Simulation summary

We ran HSE06 hybrid DFT on Y-substituted wurtzite GaN (16.7% cation-site substitution) (fully relaxed, single Ga₄₀Y₈N₄₈ SQS) (remark: this method missed its lab check) and found that its calculated VBM–CBM gap (counting any defect levels) is 3.1 eV.
We ran RPBE ΔSCF on r2SCAN+rVV10 geometries on a C atom (in C6H13S; bonded to 2 H and 2 C; C-C 1.52 to 1.53 Å) of reacted HexSH (split into C6H13S (on W) and H (on W)) on bare W(110) (coverage 0.88 per nm²) (remark: its lab check passed, but had no case like this; other products may be lower) and found that its BE(C 1s) relative to the Fermi edge with single-line experimental calibration is 285.19 eV.
We ran binary-encounter-Bethe (BEB) theory on Hartree-Fock orbitals with an ωB97M-V threshold on gaseous Rh(PF3) (name: (trifluorophosphine)rhodium) (remark: not checked against measurements; Hartree-Fock's electronic state may differ from DFT's) and found that its total electron-impact ionization cross section Q_ion(70 eV) is 10.6 Å², its total electron-impact ionization cross section Q_ion(100 eV) is 11.0 Å², its total electron-impact ionization cross section Q_ion(200 eV) is 9.57 Å², its total electron-impact ionization cross section Q_ion(500 eV) is 6.11 Å² and its total electron-impact ionization cross section Q_ion(1000 eV) is 3.84 Å².
When a single gas-phase pair of neutral Fe and Ge atoms (lowest electronic state found, relative to the separated-atom limit) is calculated with scalar-relativistic PBE0 (remark: not checked against measurements), the V(r = 1.2 Å) is 37.58 eV, the V(r = 1.3 Å) is 22.97 eV, the V(r = 1.4 Å) is 13.84 eV, the V(r = 1.5 Å) is 8.085 eV, the V(r = 1.6 Å) is 4.429 eV and the V(r = 1.8 Å) is 0.114 eV.
We ran PBE0-D3(BJ)/SMD//B3LYP-D4 with 12 explicit outer waters on the ligand substitution [Cu(H₂O)₆]²⁺ + C₃H₄N₂ ⇄ [Cu(C₃H₄N₂)(H₂O)₄]²⁺ + 2 H₂O in aqueous medium (ligand, in any protonation state: imidazole) (remark: the same calculation in ωB97M-V/SMD missed its lab check; the method's mean absolute error on like measurements is 2.2 log units) and found that its log10 of the complex formation constant at 25 °C is 7.6.
When solid Hf(C8H13O3)4 (C8H13O3 has SMILES CC([O-])=CC(=O)OC(C)(C)C) (molecular crystal, space group I41/a, 2 formula units per primitive cell, hypothetical packing copied from the Zr analogue) is calculated with r2SCAN+rVV10//rev-vdW-DF2 (remark: the same calculation in rev-vdW-DF2 missed its lab check on differences between like compounds), the sublimation energy at 0 K without ZPE is 207.1 kJ mol⁻¹ and the enthalpy change on sublimation at 298 K is 202.8 kJ mol⁻¹.
We ran rev-vdW-DF2//r2SCAN+rVV10 on the removal of one surface atom as GeH(g) on Si0.5Ge0.5(100), with OH on each dimer's Si and H on its Ge, on alternate sides of the row (1.23 nm² cell) (remark: not checked against measurements; an upper bound; one random arrangement of the alloy) and found that its ΔE_rem (minimum over sites found, any ligands supplied by the surface) is 5.09 eV.
When Ru(Me-amd)2 adsorbed on Ru(10-11) (Me-amd: N,N'-dimethylacetamidinate) is calculated with r2SCAN+rVV10//rev-vdW-DF2 (remark: the same calculation in rev-vdW-DF2 missed its lab check), the reaction energy to form it from solid ruthenium and gaseous CH₄, NH₃ and H₂ is 5.82 eV.
When an O atom (bonded to 2 In and 1 Ga; 3.18 Å from the defect) at an O vacancy (charge +2; the missing O was bonded to 3 In and 1 Ga; nearest metals In at 2.2 Å, In at 2.3 Å, In at 2.4 Å, Ga at 2.4 Å and In at 3.1 Å) in amorphous In-Ga-Zn oxide (In:Ga:Zn = 4:1:1) is calculated with r2SCAN meta-GGA (remark: such values missed their lab check; a learned potential made the glass), the ¹⁷O quadrupolar coupling constant C_Q is 5.15 MHz and the electric field gradient asymmetry parameter is 0.31.
When the reaction cyclo[CH2CH2CH2CHCHCH]* → chd* + H* on Ni(111) (chd: 1,3-cyclohexadiene) is calculated with harmonic transition-state theory on rev-vdW-DF2 (remark: this method missed its lab check on barriers), the log10 of the forward rate coefficient in s⁻¹ at 200 °C is 8.6, the log10 of the forward rate coefficient in s⁻¹ at 300 °C is 9.4, the log10 of the forward rate coefficient in s⁻¹ at 400 °C is 10.0 and the lg(k_rev/s⁻¹) at 300 °C, site-normalised, unit coverages is 7.4.
When monoclinic P21/c HfO₂ doped with 6.25% Te on the cation sites (fully relaxed, single Hf₃₀Te₂O₆₄ SQS) is calculated with r2SCAN+rVV10, the average effective coordination number of Te is 4.1, the average bond length l_av of Te is 2.029 Å, the average effective coordination number of Hf is 6.8, the average bond length l_av of Hf is 2.129 Å, the average effective coordination number of O is 3.4 and the average bond length l_av of O is 2.127 Å.
When Mg on Ga's site in wurtzite GaN in P63mc (charge 0, spin 1/2, about C1 symmetry, nucleus: Ga with 4 N at 1.90 to 1.96 Å, 1.9 Å from the atom with the most spin, mean of 2 alike) is calculated with HSE06 hybrid DFT (remark: may not be the lowest state of this charge; the cell is far too small for this state), the nuclear quadrupole coupling constant (NQCC) of gallium-69 is -11.5 MHz, the asymmetry parameter η is 0.14, the Voronoi spin population of the atom is -0.002 electrons, the spin-up minus spin-down s occupation in the atom's PAW sphere is -0.002 electrons, the local p-channel spin population (PAW-sphere projection) is -0.002 electrons and the d contribution to the site's PAW-sphere spin magnetisation is 0.003 electrons.
We ran HSE06 on r2SCAN geometries on a Ga atom (neighbours O at 1.81, 1.84, 1.84 and 1.85 Å; nearest metal Ga at 2.97 Å; 3.82 Å from the defect) at an O vacancy (charge +1; the missing O was bonded to 2 Ga and 1 Zn; nearest metals Ga at 1.8 Å, Ga at 1.9 Å, Zn at 2.6 Å, Ga at 3.5 Å and Ga at 3.8 Å) in amorphous Ga-Zn oxide (Ga:Zn = 1:1) (remark: not checked against measurements; a learned potential made the glass; this method's Ga and In couplings were 30 to 70% too small in two measured radicals; the isotropic part lacks core polarization; this form is never the stable one in HSE06) and found that its ⁶⁹Ga isotropic hyperfine coupling constant is -12.9 MHz, its principal value of A(⁶⁹Ga) with the smallest magnitude is -12.4 MHz, its ⁶⁹Ga hyperfine coupling A_yy (intermediate-magnitude principal value) is -12.8 MHz and its principal ⁶⁹Ga hyperfine coupling constant of largest magnitude is -13.5 MHz.
When MoI₄ adsorbate on the silicon-terminated (112) face of tetragonal-phase MoSi₂ is calculated with detailed balance with unit sticking on optB88-vdW//rev-vdW-DF2 (remark: the same calculation in rev-vdW-DF2 missed its lab check on binding energies; some starts fell apart, so it may be short-lived), the base-10 logarithm of the desorption rate constant in s⁻¹ at 200 °C is -17.0, the base-10 logarithm of the desorption rate constant in s⁻¹ at 300 °C is -10.9 and the base-10 logarithm of the desorption rate constant in s⁻¹ at 400 °C is -6.6.
We ran PBE0-D3(BJ)//ωB97X-D3(BJ) on the process WSF₂(g) + e⁻ → WF₂(g) + S⁺(g) + 2e⁻ (remark: not checked against measurements; a ground state's spin is unsure) and found that its thermochemical threshold at 0 K is 15.82 eV.
When bis(cyclopentadienyl)cobalt adsorbed on a full inhibitor layer of aniline (bound by aniline → C6H6N* + ½ H2; 2.0 per nm²) on bare cobalt(0001) (1.47 nm² periodic slab model) is calculated with transition-state theory on rev-vdW-DF2//r2SCAN+rVV10 (remark: not checked against measurements; its electronic state is in doubt; the inhibitors move aside, over an unknown barrier; with estimated vibrations), the Arrhenius E_a for molecular desorption at 250 °C is 0.82 eV, the log10(k_des/s⁻¹) for molecular desorption at 150 °C is 6.7, the log10(k_des/s⁻¹) for molecular desorption at 250 °C is 8.6 and the log10(k_des/s⁻¹) for molecular desorption at 350 °C is 9.9.
When Cu occupying a single Si vacancy 2.6 Å below the MnP-type RhSi(011) surface with Si termination (axes chosen so that b < a < c) is calculated with rev-vdW-DF2, the Cu z-coordinate relative to the top atoms of the clean slab (positive towards vacuum) is -2.51 Å, the off-site relaxation distance of copper is 0.09 Å, the minimum Cu–Rh interatomic distance is 2.50 Å, the minimum Cu–Si interatomic distance is 2.54 Å, the Bader charge on Cu is 0.09 e and the largest shift in a host atom's position is 0.24 Å.
When a Bᵢ center in RuSi in Pm3̄m, cubic (energetically preferred site, surrounded by 2 Si and 4 Ru, B chemical potential from rhombohedral α-B) is calculated with r2SCAN meta-GGA (remark: not checked against measurements), the energy of solution ΔE_sol (ZPE not included) is 2.78 eV.
We ran r2SCAN+rVV10 on a single Ta adatom on bare θ-TaN(0001), ending in Ta (remark: this method missed its lab check on metal adatoms; the program warned about an electronic state; the slab's magnetism may be an artefact) and found that its energy change on adsorbing an isolated atom on the surface (negative if bound) is -7.048 eV.
When an In atom (bonded to 5 O; 3.67 Å from the defect) at an O vacancy (charge 0; the missing O was bonded to 1 In and 3 Zn; nearest metals In at 1.7 Å, Zn at 1.8 Å, Zn at 1.9 Å, Zn at 2.3 Å and Zn at 3.4 Å) in amorphous In-Zn oxide (In:Zn = 1:3) is calculated with r2SCAN meta-GGA (remark: not checked against measurements; a learned potential made the glass; with the core hole its sign may differ), the initial-state ΔBE(In 1s) vs. the In mean in the defect-free film is 0.06 eV and the ΔE_B(In 1s, initial state) with respect to the same site in the defect-free cell is -0.06 eV.
When an unsupported 6-cation-layer ZrO₂ (110) slab cleaved from the tetragonal P42/nmc phase (clean surfaces, (2×1) surface unit cell, relaxed under symmetry constraints, indices of the 3.6 × 3.6 × 5.2 Å bulk cell) is calculated with HSE06 on r2SCAN+rVV10 geometries (remark: not checked against measurements; keeps its phase only while its symmetry is held; the k-mesh can miss a band edge), the VBM depth below the mean vacuum level of the two faces is 8.73 eV, the mean electron affinity of the two faces is 3.69 eV and the calculated VBM–CBM gap (counting any surface states) is 5.0 eV.
We ran r2SCAN meta-GGA on an O atom (bonded to 2 Ga and 1 Zn; 3.86 Å from the defect) at an O vacancy holding one H (charge -1; as H on metal; the missing O was bonded to 2 Ga and 1 Zn; nearest metals Ga at 1.8 Å, Zn at 2.0 Å, Ga at 2.4 Å, Zn at 2.5 Å and Zn at 3.1 Å) in amorphous oxide with a metal composition of In:Ga:Zn = 1:3:6 (remark: such values missed their lab check; a learned potential made the glass; it may ionize in a larger cell; metals trap two of the electrons, and in HSE06 such forms are almost never as stable as charge +1) and found that its ¹⁷O quadrupolar coupling constant C_Q is 5.56 MHz and its electric field gradient asymmetry parameter is 0.59.
When MnP-structure PtSi(010) / 7-plane Ta-terminated rock-salt TaN(111) / MnP-structure PtSi(010) (layers given from bottom to top, coincidence supercell of 1:4:1 surface cells, strain ≤ 2.9%, close-packed directions rotated by 15° then 15° from one crystal to the next) is calculated with DFT (PBEsol) (remark: the same calculation in r2SCAN missed its lab check; an idealized interface; a layer is distorted or partly rebuilt), the W_a, TaN/overlying PtSi interface is 4.34 J/m².
We ran DFT (PBEsol) on AlN (wurtzite), Be content 12.5% and Hf content 12.5% of cation sites (σ = 0, monodomain, single SQS configuration, Al₃₆Be₆Hf₆N₄₈) (remark: the same calculation in r2SCAN+rVV10 missed its lab check) and found that its piezoelectric tensor component d33 is 15.5 pm/V, its piezoelectric tensor component d31 is -5.9 pm/V, its piezoelectric tensor component d15 is -2.3 pm/V and its film piezoelectric modulus d33,f under substrate clamping, along c is 9.79 pm/V.
When an O atom (bonded to 3 Ga; 3.39 Å from the defect) at interstitial H (charge -1; as H on metal; nearest metals Zn at 1.7 Å, In at 1.9 Å, Ga at 2.9 Å, In at 3.1 Å and Ga at 3.5 Å) in a-InGaZnO₄ model prepared by cooling at 270 K/ps is calculated with r2SCAN meta-GGA (remark: not checked against measurements; a learned potential made the glass; usually not the lowest form at this charge; includes a lasting rearrangement of the glass; without the cell's charged background, about 0.2 eV higher per unit of positive charge; with the core hole its sign may differ), the initial-state ΔBE(O 1s) vs. the O mean in the defect-free film is 0.65 eV and the ΔE_B(O 1s, initial state) with respect to the same site in the defect-free cell is 0.05 eV.
When the V_Cu–B complex in CuAl₂ in I4/mcm, tetragonal (B coordinated by 2 Cu and 8 Al, vacancy formation energy included, B from B₂H₆ releasing H₂, removed Cu referenced to elemental Cu) is calculated with r2SCAN meta-GGA (remark: not checked against measurements), the energy of solution ΔE_sol (ZPE not included) is 1.74 eV and the heat of solution with zero-point correction is 1.35 eV.
When the dipolar dissociation (DD) channel e⁻ + CFCl₃ → Cl⁻ + [CFCl₂]⁺ + e⁻ (gas phase) is calculated with r2SCAN-D4//ωB97X-D3(BJ) (remark: not checked against measurements), the thermochemical threshold at 0 K is 7.68 eV.
We ran r2SCAN+rVV10 on a full inhibitor layer of benzoic acid (bound by PhCOOH → C7H5O2* + ½ H2) on bare copper(111) (grafting density 5.4 molecules/nm², 1.48 nm² simulation cell) and found that its mean O-Cu bond length to the surface is 2.06 Å, its average Bader charge on each molecule's largest adsorbed fragment is -0.67 e and its Δμ per cell vs. the uninhibited surface (positive for positive end outward) is 1.47 e Å.
When the reaction H(g) + Cl* → HCl(g) (abstraction by a radical) at a surface Si atom that is rebonded to a step on Cl-covered Si(001)-2×1 with rebonded SB steps (4.73 nm² cell) is calculated with HSE06-D3(BJ)//r2SCAN+rVV10 with a ωB97M-V cluster correction (remark: r2SCAN+rVV10 missed its lab check on barriers), the transition-state energy relative to the adsorbed state is 0.53 eV, the apparent barrier referenced to separated reactants is 0.53 eV, the ΔE‡_rev (adsorbed products) is 0.97 eV and the maximum uphill energy along the full pathway through desorption, from any state to any later one is 0.53 eV.
When an O_P center in cubic BP (zero net charge, N↑ − N↓ = 1) is calculated with r2SCAN meta-GGA, the O off-centering distance d_off is 0.45 Å.
When a single gas-phase pair of neutral B and C atoms (lowest electronic state found, relative to the separated-atom limit) is calculated with scalar-relativistic ωB97M-V (remark: not checked against measurements), the V(r = 0.25 Å) is 505.7 eV, the V(r = 0.3 Å) is 336.7 eV, the V(r = 0.35 Å) is 233.6 eV, the V(r = 0.4 Å) is 168.3 eV, the V(r = 0.45 Å) is 125.4 eV and the V(r = 0.5 Å) is 96.02 eV.
When the aqueous cleavage of the Ge-Ge bond of Ge(GeH3)(OH)2-GeH3 (a cluster model of germanium) by HF with HCl (microsolvated by 3 additional H2O, c(preassociated etchant) = 1 mol/L, associative path) is calculated with ωB97M-V/C-PCM//B3LYP-D4 (remark: this method missed its lab check), the Gibbs free energy of association of the separated reactants into the reactant complex at 25 °C is 13.5 kJ mol⁻¹, the free energy of TS1 with respect to the isolated reactants at 25 °C (Ge–F formation with 3 H transfers) is 12.2 kJ mol⁻¹, the relative free energy ΔG of the adduct IM1 at 25 °C (separated reactants taken as zero) is -5.6 kJ mol⁻¹, the ΔG(TS2) vs. separated reactants (Ge–Ge cleavage, 2 H transfers, 25 °C) is 146.7 kJ mol⁻¹, the relative Gibbs energy ΔG of INT2 (bond cleaved, incoming group bound to the central atom, 25 °C, separated reactants as zero) is 135.9 kJ mol⁻¹ and the Gibbs free energy change at 25 °C from the separated reactants to the third transition state (2 H transfers) is 139.7 kJ mol⁻¹.